PBE predicts that zinc-blende GeC (F-43m) has a density of 5.715 g/cm³, a mean distance to the nearest neighbour of 1.999 Å, a mean distance from C to its 4 nearest neighbours of 1.999 Å and a mean distance from Ge to its 4 nearest neighbours of 1.999 Å. PBE predicts that MnTaO4 (C2/m) has a density of 6.328 g/cm³, a mean distance to the nearest neighbour of 1.894 Å, a lattice constant a of 13.20 Å, a lattice constant b of 3.858 Å, a lattice constant c of 6.550 Å and a β of the conventional cell of 109.3 °. r²SCAN gives ordered Si<sub>0.5</sub>Ge<sub>0.5</sub> (P2<sub>1</sub>) a density of 4.283 g/cm³, a mean distance to the nearest neighbour of 2.413 Å, a lattice constant a of 5.806 Å, a lattice constant b of 6.932 Å, a lattice constant c of 5.821 Å and a β of the conventional cell of 90.08 °. LDA predicts that Pd6InPb (P4/mmm) has a density of 12.72 g/cm³, a mean distance to the nearest neighbour of 2.784 Å, a mean distance from In to its 12 nearest neighbours of 2.796 Å and a mean distance from Pb to its 12 nearest neighbours of 2.822 Å.